{"formula": "Mg₂HgN₂", "sg": "C2/m", "xc": "DFT-HSE06", "computed minimum direct energy gap [eV]": 2.573, "Hill shear modulus [GPa]": 36.71, "Young's modulus E in the Hill approximation [GPa]": 96.17, "VRH Poisson's ratio": 0.310, "longitudinal wave speed cL in a polycrystal [km s⁻¹]": 4.643, "polycrystalline shear wave velocity [km s⁻¹]": 2.436}
{"formula": "ZnN₆", "sg": "C2", "case": "-2.4% biaxial strain in the (001) plane", "xc": "optB88-vdW", "computed minimum direct energy gap [eV]": 3.438}